First-principles data

θ-CuAl₂ symmetric tilt grain boundary (112)[11̄0] with substitutional Si on Cu sites, number of solute atoms per unit GB area = 1.21 nm⁻² / r2SCAN (remark: not checked against measurements; may include another fault beside the boundary; a lower structure may exist; the solute's site lies off the boundary plane) / segregation energy from the same sort of site in bulk CuAl2 (negative if bound) (most stable site): 0.20 eV